Simulation summary

* Si, complex formed by O in an interstitial position and a substitutional Te atom, charge state 0, Cs symmetry: PBEsol at r2SCAN's lattice mean O–Si distance over 2 neighbors of the defect O atom in a 64-site cell with one k-point 1.636 Å